{"formula": "NpVF6", "sg": "Fm-3m, cubic", "xc": "r2SCAN+U", "electron density-of-states effective mass [mₑ]": 30, "effective density of states in the conduction band at 300 K [cm⁻³]": 4e+21, "energy distance to the next-lowest conduction band with the same spin orientation [eV]": 0.01, "opposite-spin CB edge relative to the overall CB minimum [eV]": 0.33, "valence-band hole effective mass [mₑ]": 21, "valence band DOS mass [mₑ]": 26}
{"formula": "Mg14MnVO16", "sg": "Pmmm, orthorhombic", "xc": "r2SCAN+U", "electron density-of-states effective mass [mₑ]": 0.37, "effective density of states in the conduction band at 300 K [cm⁻³]": 5.6e+18, "energy distance to the next-lowest conduction band with the same spin orientation [eV]": 1.16, "valence band DOS mass [mₑ]": 20, "VB effective density of states at 300 K [cm⁻³]": 2.3e+21, "VB1–VB2 splitting in the spin channel of the VBM [eV]": 0.03}
{"formula": "Cs2PaS3", "sg": "Cmcm", "xc": "r2SCAN+rVV10", "electron density-of-states effective mass [mₑ]": 9.9, "effective density of states in the conduction band at 300 K [cm⁻³]": 7.8e+20, "energy distance to the next-lowest conduction band with the same spin orientation [eV]": 0.00, "opposite-spin CB edge relative to the overall CB minimum [eV]": 0.38, "valence-band hole effective mass [mₑ]": 22, "valence band DOS mass [mₑ]": 11}
{"formula": "KNaOsF6", "sg": "P312, trigonal", "xc": "r2SCAN", "electron density-of-states effective mass [mₑ]": 23, "effective density of states in the conduction band at 300 K [cm⁻³]": 2.9e+21, "energy distance to the next-lowest conduction band with the same spin orientation [eV]": 0.00, "opposite-spin CB edge relative to the overall CB minimum [eV]": 2.19, "valence band DOS mass [mₑ]": 18, "VB effective density of states at 300 K [cm⁻³]": 1.9e+21}
{"formula": "KFeCr2O8", "sg": "C2/m, monoclinic", "xc": "r2SCAN+U", "electron density-of-states effective mass [mₑ]": 5.8, "effective density of states in the conduction band at 300 K [cm⁻³]": 3.5e+20, "energy distance to the next-lowest conduction band with the same spin orientation [eV]": 0.08, "valence-band hole effective mass [mₑ]": 3.9, "valence band DOS mass [mₑ]": 5.5, "VB effective density of states at 300 K [cm⁻³]": 3.2e+20}
{"formula": "RbTl2InCl6", "sg": "R-3", "xc": "r2SCAN+rVV10", "electron density-of-states effective mass [mₑ]": 7.2, "effective density of states in the conduction band at 300 K [cm⁻³]": 4.8e+20, "CB1–CB2 separation [eV]": 0.44, "valence-band hole effective mass [mₑ]": 2.3, "valence band DOS mass [mₑ]": 2.2, "VB effective density of states at 300 K [cm⁻³]": 8e+19}
{"formula": "TlMgScCl6", "sg": "P-31c", "xc": "r2SCAN+rVV10", "electron density-of-states effective mass [mₑ]": 7.8, "effective density of states in the conduction band at 300 K [cm⁻³]": 5.5e+20, "CB1–CB2 separation [eV]": 0.00, "valence-band hole effective mass [mₑ]": 0.86, "valence band DOS mass [mₑ]": 0.85, "VB effective density of states at 300 K [cm⁻³]": 2e+19}
{"formula": "SrMgO2", "sg": "Pnma, orthorhombic", "xc": "r2SCAN", "electron density-of-states effective mass [mₑ]": 0.39, "effective density of states in the conduction band at 300 K [cm⁻³]": 6e+18, "CB1–CB2 separation [eV]": 0.41, "valence-band hole effective mass [mₑ]": 2.5, "valence band DOS mass [mₑ]": 7.3, "VB effective density of states at 300 K [cm⁻³]": 4.9e+20}
{"formula": "LiBaHoTe3", "sg": "Cmcm, orthorhombic", "xc": "r2SCAN+rVV10", "electron density-of-states effective mass [mₑ]": 0.46, "effective density of states in the conduction band at 300 K [cm⁻³]": 7.9e+18, "CB1–CB2 separation [eV]": 0.49, "valence-band hole effective mass [mₑ]": 0.52, "valence band DOS mass [mₑ]": 0.64, "VB effective density of states at 300 K [cm⁻³]": 1.3e+19}
{"formula": "MgV3O8", "sg": "C2/c, monoclinic", "xc": "r2SCAN+U", "electron density-of-states effective mass [mₑ]": 14, "effective density of states in the conduction band at 300 K [cm⁻³]": 1.3e+21, "energy distance to the next-lowest conduction band with the same spin orientation [eV]": 0.00, "valence-band hole effective mass [mₑ]": 5.2, "valence band DOS mass [mₑ]": 4.6, "VB effective density of states at 300 K [cm⁻³]": 2.5e+20}
{"formula": "FeSe2O5", "sg": "Pbcn", "xc": "r2SCAN+U", "electron density-of-states effective mass [mₑ]": 2.1, "effective density of states in the conduction band at 300 K [cm⁻³]": 7.5e+19, "energy distance to the next-lowest conduction band with the same spin orientation [eV]": 0.19, "valence band DOS mass [mₑ]": 24, "VB effective density of states at 300 K [cm⁻³]": 2.9e+21, "VB1–VB2 splitting in the spin channel of the VBM [eV]": 0.00}
{"formula": "K2Tl2SnO6", "sg": "C2/m, monoclinic", "xc": "r2SCAN", "electron density-of-states effective mass [mₑ]": 0.38, "effective density of states in the conduction band at 300 K [cm⁻³]": 5.8e+18, "CB1–CB2 separation [eV]": 2.97, "valence-band hole effective mass [mₑ]": 4.1, "valence band DOS mass [mₑ]": 9.6, "VB effective density of states at 300 K [cm⁻³]": 7.5e+20}
{"formula": "Ba2CuAlF9", "sg": "P21", "xc": "r2SCAN", "electron density-of-states effective mass [mₑ]": 11, "effective density of states in the conduction band at 300 K [cm⁻³]": 9e+20, "energy distance to the next-lowest conduction band with the same spin orientation [eV]": 0.00, "opposite-spin CB edge relative to the overall CB minimum [eV]": 4.00, "valence-band hole effective mass [mₑ]": 17, "valence band DOS mass [mₑ]": 7.8}
{"formula": "KTlB2Br8", "sg": "R-3, rhombohedral", "xc": "r2SCAN+rVV10", "electron density-of-states effective mass [mₑ]": 4.8, "effective density of states in the conduction band at 300 K [cm⁻³]": 2.7e+20, "CB1–CB2 separation [eV]": 0.16, "valence-band hole effective mass [mₑ]": 5.4, "valence band DOS mass [mₑ]": 9.6, "VB effective density of states at 300 K [cm⁻³]": 7.5e+20}
{"formula": "bismuth copper oxysulfide", "sg": "C222_1, orthorhombic", "xc": "r2SCAN", "electron density-of-states effective mass [mₑ]": 0.66, "effective density of states in the conduction band at 300 K [cm⁻³]": 1.3e+19, "CB1–CB2 separation [eV]": 0.21, "valence-band hole effective mass [mₑ]": 1.7, "valence band DOS mass [mₑ]": 4.8, "VB effective density of states at 300 K [cm⁻³]": 2.7e+20}
{"formula": "BaYTe2F", "sg": "P4/mmm", "xc": "r2SCAN+rVV10", "electron density-of-states effective mass [mₑ]": 0.41, "effective density of states in the conduction band at 300 K [cm⁻³]": 6.5e+18, "CB1–CB2 separation [eV]": 0.27, "valence-band hole effective mass [mₑ]": 0.43, "valence band DOS mass [mₑ]": 0.46, "VB effective density of states at 300 K [cm⁻³]": 7.9e+18}
{"formula": "RbMnRhCl6", "sg": "P312, trigonal", "xc": "r2SCAN+U+rVV10", "electron density-of-states effective mass [mₑ]": 13, "effective density of states in the conduction band at 300 K [cm⁻³]": 1.2e+21, "energy distance to the next-lowest conduction band with the same spin orientation [eV]": 0.01, "opposite-spin CB edge relative to the overall CB minimum [eV]": 0.00, "valence-band hole effective mass [mₑ]": 13, "valence band DOS mass [mₑ]": 10}
{"formula": "CsNaThBr6", "sg": "P-31c, trigonal", "xc": "r2SCAN+rVV10", "electron density-of-states effective mass [mₑ]": 33, "effective density of states in the conduction band at 300 K [cm⁻³]": 4.8e+21, "CB1–CB2 separation [eV]": 0.00, "valence-band hole effective mass [mₑ]": 13, "valence band DOS mass [mₑ]": 16, "VB effective density of states at 300 K [cm⁻³]": 1.6e+21}
{"formula": "Ba8SrSb6", "sg": "R-3, rhombohedral", "xc": "r2SCAN+rVV10", "electron density-of-states effective mass [mₑ]": 0.62, "effective density of states in the conduction band at 300 K [cm⁻³]": 1.2e+19, "CB1–CB2 separation [eV]": 0.23, "valence-band hole effective mass [mₑ]": 0.38, "valence band DOS mass [mₑ]": 0.47, "VB effective density of states at 300 K [cm⁻³]": 8.1e+18}
{"formula": "Li3Pm2YTe6", "sg": "C2/m", "xc": "r2SCAN+rVV10", "electron density-of-states effective mass [mₑ]": 1.0, "effective density of states in the conduction band at 300 K [cm⁻³]": 2.7e+19, "CB1–CB2 separation [eV]": 0.38, "valence-band hole effective mass [mₑ]": 0.54, "valence band DOS mass [mₑ]": 1.1, "VB effective density of states at 300 K [cm⁻³]": 2.9e+19}
{"formula": "SrTi4O8", "sg": "C2/m, monoclinic", "xc": "r2SCAN+U", "electron density-of-states effective mass [mₑ]": 4.6, "effective density of states in the conduction band at 300 K [cm⁻³]": 2.5e+20, "energy distance to the next-lowest conduction band with the same spin orientation [eV]": 0.01, "valence-band hole effective mass [mₑ]": 3.8, "valence band DOS mass [mₑ]": 4.6, "VB effective density of states at 300 K [cm⁻³]": 2.4e+20}
{"formula": "Rb2Ti(PO4)2", "sg": "P-3, trigonal", "xc": "r2SCAN", "electron density-of-states effective mass [mₑ]": 9.3, "effective density of states in the conduction band at 300 K [cm⁻³]": 7.1e+20, "CB1–CB2 separation [eV]": 0.03, "valence-band hole effective mass [mₑ]": 15, "valence band DOS mass [mₑ]": 22, "VB effective density of states at 300 K [cm⁻³]": 2.5e+21}
{"formula": "Tl4LaNp3O12", "sg": "Im-3m, cubic", "xc": "r2SCAN", "electron density-of-states effective mass [mₑ]": 4.6, "effective density of states in the conduction band at 300 K [cm⁻³]": 2.4e+20, "energy distance to the next-lowest conduction band with the same spin orientation [eV]": 0.00, "valence-band hole effective mass [mₑ]": 9.7, "valence band DOS mass [mₑ]": 6.8, "VB effective density of states at 300 K [cm⁻³]": 4.4e+20}
{"formula": "K3Li2HgF9", "sg": "P-3m1, trigonal", "xc": "r2SCAN", "electron density-of-states effective mass [mₑ]": 3.3, "effective density of states in the conduction band at 300 K [cm⁻³]": 1.5e+20, "energy distance to the next-lowest conduction band with the same spin orientation [eV]": 0.10, "valence-band hole effective mass [mₑ]": 5.6, "valence band DOS mass [mₑ]": 9.6, "VB effective density of states at 300 K [cm⁻³]": 7.5e+20}